Relaxed structures from a DFT study of NH2NH adsorbed on Mo(110) precovered with 7.1 CO per nm²

They can include metastable forms and reference structures, such as a clean host or a free molecule. Learned potentials proposed many of the starting structures, and made any amorphous part.

A slab (C8H3Mo64N2O8), relaxed in rev-vdW-DF2 with the first 32 atoms held:
85
Lattice="10.9074 0 0 -3.6358 10.2836 0 0 0 22.5" pbc="T T F"
Mo 0 0 6
Mo 2.727 0 6
Mo 5.454 0 6
Mo 8.181 0 6
Mo -0.909 2.571 6
Mo 1.818 2.571 6
Mo 4.545 2.571 6
Mo 7.272 2.571 6
Mo -1.818 5.142 6
Mo 0.909 5.142 6
Mo 3.636 5.142 6
Mo 6.363 5.142 6
Mo -2.727 7.713 6
Mo 0 7.713 6
Mo 2.727 7.713 6
Mo 5.454 7.713 6
Mo 0.909 1.285 8.226
Mo 3.636 1.285 8.226
Mo 6.363 1.285 8.226
Mo 9.089 1.285 8.226
Mo 0 3.856 8.226
Mo 2.727 3.856 8.226
Mo 5.454 3.856 8.226
Mo 8.181 3.856 8.226
Mo -0.909 6.427 8.226
Mo 1.818 6.427 8.226
Mo 4.545 6.427 8.226
Mo 7.272 6.427 8.226
Mo -1.818 8.998 8.226
Mo 0.909 8.998 8.226
Mo 3.636 8.998 8.226
Mo 6.363 8.998 8.226
Mo 8.157 0.005 10.42
Mo -0.909 2.572 10.432
Mo 7.289 2.57 10.423
Mo -1.793 5.135 10.444
Mo 5.45 7.74 10.429
Mo 8.19 7.683 10.446
Mo 0.003 0.002 10.482
Mo 2.712 0.007 10.491
Mo 5.448 0.002 10.457
Mo 1.81 2.562 10.464
Mo 4.552 2.584 10.459
Mo 0.92 5.132 10.455
Mo 6.365 5.137 10.493
Mo 3.626 5.152 10.467
Mo 0.018 7.71 10.472
Mo 2.723 7.704 10.459
Mo 5.475 3.844 12.615
Mo 7.259 6.45 12.589
Mo 6.332 8.944 12.572
Mo 0.927 8.994 12.594
Mo 0.845 1.245 12.691
Mo 3.633 1.263 12.668
Mo 6.306 1.258 12.659
Mo 9.099 1.305 12.656
Mo 0.045 3.834 12.673
Mo 2.718 3.812 12.68
Mo 8.182 3.818 12.697
Mo 1.826 6.442 12.728
Mo 4.516 6.373 12.695
Mo -0.911 6.455 12.708
Mo -1.818 9.042 12.669
Mo 3.663 9.008 12.69
C 3.849 5.102 14.092
C -1.946 7.076 14.332
N 1.664 0.163 14.359
C 1.128 7.405 14.352
C 4.581 8.479 14.419
C 7.254 4.165 14.462
C 6.209 0.763 14.623
C 9.563 1.226 14.63
C -0.388 4.278 14.616
N 2.93 0.756 14.77
O 3.405 4.21 14.842
H -2.55 10.237 15.186
H 3.502 0.081 15.302
O 0.86 8.055 15.311
H 2.765 1.586 15.36
O -2.347 7.289 15.423
O 6.841 4.314 15.546
O 4.994 8.328 15.506
O 6.097 0.561 15.764
O 9.794 1.154 15.768
O -0.531 4.439 15.757

A slab (C8H3Mo64N2O8), relaxed in rev-vdW-DF2 with the first 32 atoms held:
85
Lattice="10.9074 0 0 -3.6358 10.2836 0 0 0 22.5" pbc="T T F"
Mo 0 0 6
Mo 2.727 0 6
Mo 5.454 0 6
Mo 8.181 0 6
Mo -0.909 2.571 6
Mo 1.818 2.571 6
Mo 4.545 2.571 6
Mo 7.272 2.571 6
Mo -1.818 5.142 6
Mo 0.909 5.142 6
Mo 3.636 5.142 6
Mo 6.363 5.142 6
Mo -2.727 7.713 6
Mo 0 7.713 6
Mo 2.727 7.713 6
Mo 5.454 7.713 6
Mo 0.909 1.285 8.226
Mo 3.636 1.285 8.226
Mo 6.363 1.285 8.226
Mo 9.089 1.285 8.226
Mo 0 3.856 8.226
Mo 2.727 3.856 8.226
Mo 5.454 3.856 8.226
Mo 8.181 3.856 8.226
Mo -0.909 6.427 8.226
Mo 1.818 6.427 8.226
Mo 4.545 6.427 8.226
Mo 7.272 6.427 8.226
Mo -1.818 8.998 8.226
Mo 0.909 8.998 8.226
Mo 3.636 8.998 8.226
Mo 6.363 8.998 8.226
Mo 5.453 0.033 10.417
Mo 7.267 2.578 10.44
Mo 9.961 2.557 10.436
Mo 0.932 5.153 10.433
Mo -0.03 7.701 10.44
Mo 5.468 7.702 10.44
Mo -0.881 10.273 10.431
Mo 1.799 2.558 10.479
Mo 4.54 2.598 10.47
Mo -1.814 5.148 10.479
Mo 3.642 5.13 10.495
Mo 6.371 5.133 10.478
Mo 2.726 7.73 10.492
Mo 8.166 7.724 10.477
Mo -3.608 10.279 10.457
Mo 4.554 10.268 10.471
Mo 0.911 1.275 12.596
Mo 6.341 1.281 12.585
Mo 9.081 1.301 12.603
Mo -0.888 6.425 12.613
Mo 1.807 6.422 12.609
Mo 4.519 6.434 12.648
Mo 3.624 8.951 12.618
Mo 3.57 1.249 12.686
Mo 5.455 3.789 12.663
Mo 8.155 3.845 12.729
Mo 0.02 3.868 12.74
Mo 2.776 3.895 12.707
Mo 7.27 6.424 12.696
Mo -1.883 8.935 12.708
Mo 6.308 9.058 12.69
Mo 0.888 8.994 12.781
C 7.897 8.033 14.114
C -0.913 2.826 14.249
C 1.061 4.837 14.212
C 1.758 10.189 14.175
N 4.198 4.234 14.334
C 0.05 7.954 14.312
C 2.624 1.634 14.425
C 5.363 9.479 14.425
C 7.281 4.247 14.501
N 4.332 5.62 14.75
O 7.495 7.151 14.888
O 5.807 0.483 15.145
H 4.208 3.614 15.158
O 9.787 2.384 15.333
O 1.416 5.211 15.297
H 3.494 5.9 15.286
H 5.166 5.725 15.35
O -0.226 7.53 15.381
O 2.24 1.798 15.522
O 4.949 9.602 15.514
O 6.935 4.367 15.614

A slab (C8H3Mo64N2O8), relaxed in rev-vdW-DF2 with the first 32 atoms held:
85
Lattice="10.9074 0 0 -3.6358 10.2836 0 0 0 22.5" pbc="T T F"
Mo 0 0 6
Mo 2.727 0 6
Mo 5.454 0 6
Mo 8.181 0 6
Mo -0.909 2.571 6
Mo 1.818 2.571 6
Mo 4.545 2.571 6
Mo 7.272 2.571 6
Mo -1.818 5.142 6
Mo 0.909 5.142 6
Mo 3.636 5.142 6
Mo 6.363 5.142 6
Mo -2.727 7.713 6
Mo 0 7.713 6
Mo 2.727 7.713 6
Mo 5.454 7.713 6
Mo 0.909 1.285 8.226
Mo 3.636 1.285 8.226
Mo 6.363 1.285 8.226
Mo 9.089 1.285 8.226
Mo 0 3.856 8.226
Mo 2.727 3.856 8.226
Mo 5.454 3.856 8.226
Mo 8.181 3.856 8.226
Mo -0.909 6.427 8.226
Mo 1.818 6.427 8.226
Mo 4.545 6.427 8.226
Mo 7.272 6.427 8.226
Mo -1.818 8.998 8.226
Mo 0.909 8.998 8.226
Mo 3.636 8.998 8.226
Mo 6.363 8.998 8.226
Mo 0.012 0.016 10.438
Mo 5.461 0.023 10.426
Mo 7.277 2.575 10.44
Mo 9.967 2.556 10.444
Mo 0.935 5.149 10.438
Mo -0.022 7.69 10.428
Mo 5.439 7.715 10.399
Mo 1.808 2.559 10.488
Mo 4.549 2.591 10.468
Mo -1.8 5.134 10.47
Mo 3.642 5.128 10.501
Mo 6.376 5.151 10.497
Mo 2.718 7.726 10.492
Mo 8.156 7.73 10.484
Mo -0.893 10.243 10.476
Mo 4.558 10.272 10.488
Mo 0.918 1.272 12.615
Mo 6.355 1.298 12.61
Mo 9.081 1.318 12.606
Mo -0.918 6.446 12.611
Mo 1.798 6.422 12.612
Mo 7.275 6.436 12.613
Mo -1.825 8.969 12.614
Mo 3.622 8.968 12.625
Mo 3.601 1.254 12.681
Mo 5.471 3.789 12.679
Mo 2.787 3.89 12.695
Mo 8.167 3.887 12.712
Mo 4.517 6.454 12.673
Mo 6.362 9.021 12.744
Mo 0.03 3.854 12.769
Mo 0.907 8.992 12.802
C -0.938 2.817 14.245
C 1.042 4.88 14.21
C -0.159 7.991 14.214
C 1.89 10.113 14.169
N 4.197 4.205 14.34
C 5.21 8.327 14.305
C 7.413 9.742 14.326
C 2.72 1.71 14.428
C 7.341 4.707 14.358
N 4.291 5.587 14.738
O 6.029 0.446 15.078
H 4.176 3.588 15.165
O -0.628 7.532 15.214
O 9.653 2.34 15.289
O 1.394 5.328 15.271
H 5.113 5.73 15.348
H 3.443 5.871 15.255
O 7.041 5.094 15.439
O 4.91 8.178 15.445
O -3.136 9.994 15.419
O 2.403 1.932 15.536

A slab (C8H3Mo64N2O8), relaxed in rev-vdW-DF2 with the first 32 atoms held:
85
Lattice="10.9074 0 0 -3.6358 10.2836 0 0 0 22.5" pbc="T T F"
Mo 0 0 6
Mo 2.727 0 6
Mo 5.454 0 6
Mo 8.181 0 6
Mo -0.909 2.571 6
Mo 1.818 2.571 6
Mo 4.545 2.571 6
Mo 7.272 2.571 6
Mo -1.818 5.142 6
Mo 0.909 5.142 6
Mo 3.636 5.142 6
Mo 6.363 5.142 6
Mo -2.727 7.713 6
Mo 0 7.713 6
Mo 2.727 7.713 6
Mo 5.454 7.713 6
Mo 0.909 1.285 8.226
Mo 3.636 1.285 8.226
Mo 6.363 1.285 8.226
Mo 9.089 1.285 8.226
Mo 0 3.856 8.226
Mo 2.727 3.856 8.226
Mo 5.454 3.856 8.226
Mo 8.181 3.856 8.226
Mo -0.909 6.427 8.226
Mo 1.818 6.427 8.226
Mo 4.545 6.427 8.226
Mo 7.272 6.427 8.226
Mo -1.818 8.998 8.226
Mo 0.909 8.998 8.226
Mo 3.636 8.998 8.226
Mo 6.363 8.998 8.226
Mo 5.465 0.021 10.437
Mo 8.177 0.006 10.444
Mo 9.979 2.546 10.421
Mo 0.932 5.145 10.437
Mo -2.717 7.721 10.415
Mo -0.028 7.693 10.443
Mo 1.794 2.557 10.49
Mo 4.546 2.591 10.464
Mo 7.272 2.583 10.46
Mo 3.649 5.133 10.505
Mo 6.345 5.139 10.464
Mo 9.094 5.125 10.502
Mo 2.711 7.71 10.473
Mo 5.456 7.735 10.467
Mo -3.625 10.27 10.48
Mo -0.885 10.262 10.453
Mo 0.919 1.285 12.609
Mo 6.34 1.303 12.604
Mo 9.086 1.294 12.592
Mo 8.155 3.867 12.624
Mo 1.793 6.42 12.611
Mo 7.246 6.415 12.641
Mo -0.916 6.452 12.624
Mo 6.36 9.001 12.619
Mo 3.611 1.26 12.684
Mo 5.476 3.793 12.661
Mo 2.801 3.881 12.706
Mo 4.499 6.434 12.702
Mo -1.852 8.973 12.694
Mo 3.651 8.974 12.713
Mo 0.019 3.857 12.781
Mo 0.906 8.986 12.775
C 9.898 2.783 14.158
C 1.047 4.867 14.212
C 1.822 10.114 14.216
C -0.077 8.007 14.281
C 2.687 1.705 14.422
N 4.24 4.194 14.353
C 4.601 8.502 14.428
C -2.816 9.501 14.398
C 7.539 5.675 14.495
N 4.314 5.573 14.775
O 9.426 2.193 15.096
O 5.796 0.356 15.237
H 4.221 3.563 15.167
O 1.434 5.314 15.262
H 3.455 5.832 15.289
H 5.129 5.735 15.384
O -0.368 7.595 15.357
O 2.348 1.903 15.528
O 4.951 8.31 15.534
O -3.215 9.736 15.473
O 7.612 5.323 15.611
